| Formula | System | Method | Remark | Result |
|---|---|---|---|---|
| (101) surface of α-cristobalite SiO2 with a single-silanol density of 4.9 nm⁻² | surface O atom (bonded to Si, and to Al of the adsorbate; 0.4 Å below the adsorbate-free surface's top heavy atom) beside the adsorbed product of the step O-AlH2(NMe3)* + O3 → O-AlH(NMe3)(OOOH)* (earlier: AlH3(NMe3) binds at O-H and loses H as H2), coverage 0.61 per nm² | r²SCAN ΔSCF on r²SCAN+rVV10 geometries | its lab check passed, but had no case like this; the product may have lower forms | core-level O 1s binding energy (from the vacuum level of the adsorbate-free surface, calibrated to one measured line) 537.13 eV; core-level O 1s binding-energy shift (relative to the substrate's own line) -0.84 eV; initial-state part of the O 1s shift (relative to the substrate's own line) -0.68 eV; final-state (screening) part of the O 1s shift (relative to the substrate's own line) -0.16 eV |
| uncovered (111) face of copper | band of the bend of CH bonded to two C and Ru (mixed with the C-C stretch of CH bonded to two C and Ru; the highest in wavenumber of 6 such; 2 modes per cell) at the reacting site after the step RuCp2 → Ru(C5H5)* + C5H5*, 0.9 nm² cell | DFT (PBEsol) | such values missed their lab check in r2SCAN+rVV10; the product may have lower forms | harmonic wavenumber (intensity-weighted mean) 1384 cm-1 |
| orthorhombic Hf0.5Zr0.5O2(100) slab supported on non-crystalline SiO2 | Hf atom (bonded to 6 O at 2.03 to 2.22 Å; 2.1 Å from the defect's centre; 6.4 Å into the orthorhombic Hf0.5Zr0.5O2 from the interface) at an O vacancy (charge 0; 5.9 Å into the orthorhombic Hf0.5Zr0.5O2 from the interface) in a stack | r²SCAN ΔSCF on HSE06 geometries | atoms' shifts narrowly missed their lab check; one small model of the interface; the alloy is an ordered stand-in; the frozen core made Hf's shifts 21% too large in test molecules | core-level Hf 4f binding-energy shift (relative to the mean line inside the orthorhombic Hf0.5Zr0.5O2 without the defect) -0.61 eV |
| GaF3(01-12) with one added GaF3 unit | reaction Ga* + 3 F* + 2 C2H6(g) → GaF(C2H5)2(g) + 2 HF(g) at the added Ga atom (originally bonded to 6 F), 2.01 nm² cell | RPBE//r²SCAN+rVV10 | r2SCAN+rVV10 missed its lab check on which materials etch | overall reaction energy per atom removed 2.64 eV |